DFT results

Within PBE0-D3(BJ)//ωB97X-D3(BJ), the gas-phase dissociative electron attachment e⁻ + NiClBr → NiBr⁻ + Cl (remark: not checked against measurements; a ground state's spin is unsure) is found to have a 0 K thermochemical limit for the reaction of 2.37 eV. the Co-decorated (10-12)[1-210] symmetric tilt grain boundary in hcp Ru (substituted for Ru, areal solute concentration 5.84 atoms/nm²) was studied in LDA + Landauer transport (remark: the same calculation in r2SCAN missed its lab check on pure metals' clean boundaries; what a magnetic solute adds depends strongly on the functional; the functionals differ on the solute's moment; may not be converged), where its spin-up specific resistance equals 0.953 fΩ m² and its spin-down resistance-area product equals 0.964 fΩ m². Within r2SCAN ΔSCF, an O atom (neighbours Ga at 1.81 Å (which has 4 O), Ga at 1.89 Å (5 O), Zn at 2.07 Å (5 O), Zn at 2.43 Å (5 O); 2.55 Å from the defect) at an O vacancy holding one H (charge -1; as H on metal; the missing O was bonded to 1 In, 2 Ga and 1 Zn; nearest metals Ga at 1.6 Å, In at 1.8 Å, Ga at 2.1 Å, Zn at 2.6 Å and Zn at 3.6 Å) in amorphous InGaZnO_x (In/Ga/Zn molar ratio 1/2/1) (remark: not checked against measurements; a learned potential made the glass; metals trap two of the electrons, and in HSE06 such forms are almost never as stable as charge +1; without the cell's charged background, about 0.2 eV higher per unit of positive charge) is found to have an E_B(O 1s) − ⟨E_B(O 1s, defect-free film)⟩ of -0.71 eV. Within r2SCAN+rVV10, a substrate-free ZrO2 film 5 cation layers thick, cut parallel to the (111) plane of the monoclinic P21/c crystal (49 Å² surface cell, 2 × (one O swapped for 2 F) on each of the top and bottom faces) (remark: not checked against measurements) is found to have a mean nearest-neighbor cation–anion distance in cation layer 1 from the surface (two-face average) of 2.104 Å, a mean nearest-neighbor cation–anion distance in cation layer 2 from the surface (two-face average) of 2.141 Å and a mean nearest-neighbor cation–anion distance in cation layer 3 from the surface (two-face average) of 2.144 Å. Within PBEsol on HSE06 geometries, an O vacancy (charge +2; 4.6 Å into the amorphous SiO2 from the interface; nearest its centre are Si at 2.3 Å, O at 2.4 Å and O at 2.5 Å) in a stack of orthorhombic Hf0.5Zr0.5O2(100) on amorphous SiO2 (remark: atoms' shifts narrowly missed their lab check; one small model of the interface; the alloy is an ordered stand-in; atoms move off their sites) is found to have a defect-induced Si 2p BE shift in the initial-state approximation (one atom, 2.3 Å from the defect center) of 0.60 eV, a defect-induced O 1s BE shift in the initial-state approximation (one atom, 2.4 Å from the defect center) of 0.16 eV, a defect-induced O 1s core-level binding energy shift (initial-state approximation, single atom at 2.5 Å from the defect centre, lower-valued of 2 groups there) of 0.47 eV, an initial-state O 1s BE shift due to the defect for the atom with the higher of 2 distinct values 2.5 Å from its center of 0.64 eV, a defect-induced O 1s BE shift in the initial-state approximation (one atom, 2.6 Å from the defect center) of 1.17 eV and a defect-induced O 1s BE shift in the initial-state approximation (one atom, 2.9 Å from the defect center) of 1.03 eV. an extra Si atom in amorphous Ta75Si25 (relaxed from the largest voids, mean over sites) was studied in RPBE on r2SCAN geometries (remark: the same calculation in r2SCAN missed its lab check; a learned potential made the glass; single hops understate the barrier to diffusion), where its single-hop diffusion barrier, easiest hop equals 0.94 eV and its solution energy at the saddle point of the lowest-barrier hop, relative to bulk Si equals 0.98 eV. Within optB88-vdW//r2SCAN+rVV10, the reaction Hf(NMe2)4 → C8H23HfN4* + H* (by C-H scission; Hf(NMe2)4 = tetrakis(dimethylamido)hafnium) at a full inhibitor layer of bis(dimethylamino)dimethylsilane (bound by SiMe2(NMe2)2 → SiC4H12N* + C2H6N*; 1.3 per nm²), less one molecule per cell, on clean W(110) surface (1.48 nm² periodic slab model) (remark: not checked against measurements) is found to have an E_TS relative to the separated reactants of -1.68 eV, a reaction barrier from the adsorbed state of 0.44 eV, a transition-state energy difference between the inhibited and uninhibited surfaces (inhibited − uninhibited, each at its best site) of 1.24 eV and a reaction energy from the separated reactants to the adsorbed products of -2.52 eV. An O atom (neighbours Ga at 1.79 Å (which has 3 O), Zn at 1.96 Å (4 O), Zn at 2.00 Å (4 O); 2.65 Å from the defect) at an O vacancy (charge +1; the missing O was bonded to 2 Ga and 1 Zn; nearest metals Ga at 1.6 Å, Ga at 2.0 Å, Zn at 2.3 Å, Zn at 3.5 Å and Ga at 3.6 Å) in amorphous In-Ga-Zn oxide (In:Ga:Zn = 1:1:2) was studied in HSE06 on r2SCAN geometries (remark: not checked against measurements; a learned potential made the glass; this form is never the stable one in HSE06), where its isotropic hyperfine interaction constant of the ¹⁷O nucleus equals -33.0 MHz, its smallest-magnitude principal component of the oxygen-17 hyperfine interaction equals -20.0 MHz, its ¹⁷O hyperfine principal value (intermediate in magnitude) equals -20.6 MHz and its ¹⁷O hyperfine coupling A_zz (largest-magnitude principal value) equals -58.4 MHz. Within rev-vdW-DF2//r2SCAN+rVV10, Si0.5Ge0.5(100)-(2×1) with H-capped dimers (one H per dimer atom) and adsorbed SF4 (molecular adsorbate, areal density 0.82 nm⁻²) (remark: not checked against measurements; one random arrangement of the alloy; at best metastable, as a reacted form is lower in r2SCAN+rVV10) is found to have an adsorption energy E_ads (negative = exothermic) of -0.26 eV. Within r2SCAN meta-GGA, a Ga atom (bonded to 4 O; 3.78 Å from the defect) at interstitial H (charge +1; as a hydroxyl; nearest metals Zn at 2.4 Å, Zn at 2.4 Å, In at 2.7 Å, In at 2.7 Å and In at 2.7 Å) in amorphous InGaZnO4 of low density (5.24 g/cm³) (remark: such values missed their lab check; a learned potential made the glass) is found to have a C_Q(⁷¹Ga) of 13.4 MHz and an EFG tensor asymmetry of 0.07. Within optB88-vdW//r2SCAN+rVV10, the reaction Si-H* + MoCl5 → Si-MoCl4* + HCl on SiO2(101) in the α-cristobalite phase functionalized with Si-H groups at 4.9 nm⁻² (1.63 nm² periodic slab model) (remark: not checked against measurements) is found to have a reaction energy from the separated reactants to the adsorbed products of 0.34 eV, an E(separated products) − E(separated reactants) of 0.61 eV and a byproduct desorption energy, E_des of 0.27 eV. Within ωB97M-V//r2SCAN+rVV10 with a CCSD(T) cluster correction, the etch step (*Si)2(*SiH)Si(OH) + HF(g) → (*Si)2(*SiH)SiF + H2O(g) (HF replacing OH) on Si(100)-(2×1) with one OH and one H on each dimer, all OH on the same side of the dimer row (in-plane supercell area: 1.18 nm2) (remark: not checked against measurements) is found to have an adsorption energy of the reactant in the initial state, negative when bound of -0.64 eV, an energy of reaction between the separated reactants and the separated products of -0.31 eV, a ΔE from separated reactants to adsorbed products, prior to desorption of -0.72 eV and a reaction energy of the product desorption step of 0.41 eV. the gas-phase EI fragmentation pathway AlH3 + e⁻ → AlH2 + H⁺ + 2e⁻ was studied in r2SCAN-D4//ωB97X-D3(BJ) (remark: not checked against measurements), where its 0 K thermochemical limit for the reaction equals 17.02 eV. Within r2SCAN on PBEsol geometries, TaSi2 with an amorphous structure (generated by melt quenching) (remark: a learned potential made the glass) is found to have an approximate tantalum share of the summed partial densities of states at the Fermi energy of 79 % and an approximate silicon share of the summed partial densities of states at the Fermi energy of 21 %. In- and Ta-codoped o-HfO2 (Pca2₁), In at 12.5% and Ta at 12.5% of the cation sublattice (zero stress, single Hf24In4Ta4O64 SQS, homogeneous polarization switching via the tetragonal phase) was studied in r2SCAN+rVV10 (remark: the tetragonal structure is no minimum here, so the path may pass by others), where its average volume per cation in the transition-state structure equals 33.27 Å3 and its calculated energy gap (at the transition state) equals 4.19 eV. Within rev-vdW-DF2//r2SCAN+rVV10, the reaction C5H7O2* + H2 → Hacac + H* at a full inhibitor layer of acetylacetone (enol) (bound by Hacac + NH2* → C5H7O2* + NH3; 3.4 per nm²) on NH2/NH-terminated amorphous Si3N4 (4.3 NH2/nm², 4.3 NH/nm²) (1.16 nm² periodic slab model) (remark: r2SCAN+rVV10 missed its lab check on layers' densities and losses; its edge-sharing tetrahedra may be unusually reactive; one patch of a glass that a learned potential made; the slab has a lower form) is found to have a reaction energy from the separated reactants to the adsorbed products of 0.13 eV, an E(separated products) − E(separated reactants) of 0.73 eV and a byproduct desorption energy, E_des of 0.61 eV. Y5Ge3 (P6_3/mcm, hexagonal) (r2SCAN lattice parameters and atomic positions) was studied in HSE06 + Boltzmann transport with a constant mean free path (remark: not checked against measurements), where its Δρ_⊥/ρ_0 (orbital, averaged over three axes, Bλ = 100 T·nm) equals 1.9 %, its Δρ_⊥/ρ_0 (orbital, averaged over three axes, Bλ = 1000 T·nm) equals 42 %, its longitudinal orbital MR ratio [ρ(B) − ρ(0)]/ρ(0) at Bℓ = 100 T nm, three-axis mean equals 0.82 % and its longitudinal orbital MR ratio [ρ(B) − ρ(0)]/ρ(0) at Bℓ = 1000 T nm, three-axis mean equals 13 %. gaseous MnI2 (name: manganese diiodide) was studied in r2SCAN-D4//ωB97X-D3(BJ) (remark: not checked against measurements; includes a large, rough spin-orbit shift), where its vertical ionization potential equals 8.86 eV. an isolated pair of neutral Se and Hg atoms (lowest electronic state found, head-on collision, by centre-of-mass energy) was studied in scalar-relativistic PBE0 (remark: not checked against measurements), where its internuclear separation at closest approach for E = 1000 eV equals 0.697 Å and its internuclear separation at closest approach for E = 3000 eV equals 0.511 Å. Within HSE06 hybrid DFT, Sn on W's site in free-standing monolayer 2H-WS2 (remark: not checked against measurements) is found to have a formation energy when neutral (from α-Sn and bcc W) of 5.74 eV. the gas-phase protolysis Ni(CH2CHCH2)Cp + CH3OH → Ni(CH2CHCH2)(CH3O) + CpH was studied in ωB97X-D3(BJ), where its internuclear separation of the reacting Ni–C bond in the first reactant equals 2.08 Å, its Ni–C Mayer bond order in the first reactant (reacting bond) equals 1.74, its Hirshfeld partial charge on the Ni atom of the first reactant equals 0.10 e, its separation between the H and O atoms of the second reactant's reacting bond equals 0.96 Å and its BO_Mayer(H–O) of the reacting bond in reactant 2 equals 0.98. Within transition-state theory on rev-vdW-DF2//r2SCAN+rVV10, the reaction Ru(EtCp)2 → Ru(EtCp)* + EtCp* (Ru(EtCp)2 = bis(ethylcyclopentadienyl)ruthenium) at a full inhibitor layer of acetic acid (bound by AcOH → C2H3O2* + ½ H2; 6.8 per nm²), less one molecule per cell, on clean Co(0001) surface (in-plane cell area 1.47 nm², pressure of the gas 10 Pa) (remark: not checked against measurements; from a constrained structure, not a true saddle; the final products' energy is unknown; the inhibitors move aside, over an unknown barrier; with estimated vibrations) is found to have a log10 of the site-normalised net rate (s⁻¹) at 150 °C, parallel reactions not considered of -49.1, a log10 of the site-normalised net rate (s⁻¹) at 250 °C, parallel reactions not considered of -40.0 and a log10 of the site-normalised net rate (s⁻¹) at 350 °C, parallel reactions not considered of -33.7. an extra O atom in amorphous Ti35Si22N43 (mean over cells, most stable site half filled in equilibrium with ideal triplet O2 gas) was studied in RPBE on rescaled r2SCAN geometries (remark: not checked against measurements; a site's energy may be too low, if the glass itself settled; a most stable site has a host atom moved to another place, and a lower one may have been missed; a learned potential made the glass), where its gas pressure at 25 °C as log₁₀(p/bar) equals -108.4, its gas pressure at 100 °C as log₁₀(p/bar) equals -84.7 and its gas pressure at 400 °C as log₁₀(p/bar) equals -42.7. The etch step NF3(g) → F (on 1 Al) + NF2 (on 1 O) (NF3 breaking its N-F bond) on clean α-Al2O3(0001) (in-plane supercell area: 1.37 nm2) was studied in r2SCAN+rVV10, where its zero-point vibrational energy correction to the barrier from the adsorbed state equals -0.04 eV, its ZPVE correction to the saddle-point energy relative to isolated reactants equals 0.01 eV, its ΔZPE_ads (before reaction) equals 0.05 eV and its ΔZPE of reaction (separated reactants → product) equals 0.04 eV. Within LAK, CaGe (Cmcm, orthorhombic) (r²SCAN meta-GGA geometry, axes labelled b, a, c from longest to shortest) is found to have an average Fermi velocity of 5.28 ×10⁵ m/s. molybdenum in place of an tungsten atom in amorphous W4N (site-averaged) was studied in RPBE on r2SCAN geometries (remark: not checked against measurements; a learned potential made the glass; sites were chosen for an easy hop of the host's atom), where its energy barrier for hopping into an adjacent W vacancy equals 0.60 eV. Within ωB97M-V//ωB97X-D3(BJ), the gas-phase dissociation GeFI2⁺ → GeFI⁺ + I (remark: not checked against measurements) is found to have a reaction energy for dissociation at 0 K of 1.87 eV. Within RPBE on PBEsol geometries, Ge solute substituting for Mo at the screw dislocation with Burgers vector 1/2⟨111⟩ in Mo (Im-3m, cubic) (1/2⟨111⟩ dislocation, line along ⟨111⟩, one defect every 8.1 Å along the dislocation) (remark: the same calculation in r2SCAN missed its lab check in other metals) is found to have a defect–dislocation interaction energy, with attraction counted as positive of 0.64 eV. the gas-phase EI fragmentation pathway ZrFCl3 + e⁻ → ZrFCl2 + Cl⁺ + 2e⁻ was studied in ωB97M-V//ωB97X-D3(BJ) (remark: not checked against measurements), where its 0 K thermochemical limit for the reaction equals 17.90 eV. Within harmonic transition-state theory on r2SCAN+rVV10//rev-vdW-DF2, the surface reaction Ti(NH3)F4_ads → TiF4_ads + NH3_ads at the N/Ti-terminated (100) surface of TiN (remark: the same calculation in rev-vdW-DF2 missed its lab check on barriers) is found to have a log10 of the forward rate constant in s⁻¹ at 200 °C of -0.9, a log10 of the forward rate constant in s⁻¹ at 300 °C of 1.5 and a log10 of the forward rate constant in s⁻¹ at 400 °C of 3.2. Within r2SCAN meta-GGA, oxygen vacancy with incorporated hydrogen near the interface between amorphous HfO2 and the amorphous InGaZn4O7 beneath it (depth in a-HfO2 = 1.8 Å, relative to interface 1) (remark: one site in one model; one charge is only metastable; the passivant doesn't stay bonded at the defect; includes a wider rearrangement of the stack; the same calculation in HSE06 missed its lab check) is found to have a thermodynamic charge-state transition energy (+3/+2) measured from the valence band top of amorphous InGaZn4O7 of 4.47 eV and a thermodynamic charge-state transition energy (+3/+1) measured from the valence band top of amorphous InGaZn4O7 of 2.44 eV. Within harmonic transition-state theory on RPBE//rev-vdW-DF2, the Ni(CH2CHCH2)2* + O* → Ni(CH2CHCH2)(CH2CHCH)* + OH* step on the (111) surface of Ni is found to have a log10(k_f/s⁻¹) at 200 °C, per site at unit coverages of 2.9, a log10(k_f/s⁻¹) at 300 °C, per site at unit coverages of 4.8, a log10(k_f/s⁻¹) at 400 °C, per site at unit coverages of 6.1 and a log10(k_rev/s⁻¹) at 300 °C, per site at unit coverages of 0.4.